Calculated properties

DFT-r2SCAN run on Ta at the Σ7 (321)[-111] symmetric tilt grain boundary in fcc Rh, substituting for Rh 1.4 Å from the boundary plane, one solute atom per 0.81 nm² (remark: this method missed its lab check) finished: segregation energy from a substitutional site in bulk Rh (negative if bound) = 0.32 eV
DFT-r2SCAN run on W at the coincidence interface of Rh(111) with N-terminated WC-type TaN(0001), one solute atom per 1.00 nm², matched at 16:13 surface cells, rotated by 13.9°, TaN strained by 1.5% and 1.5% (remark: not checked against measurements; an idealized interface, with no sites tried inside the TaN) finished: segregation energy from a substitutional site in bulk Rh (negative if bound) (most stable site) = -0.30 eV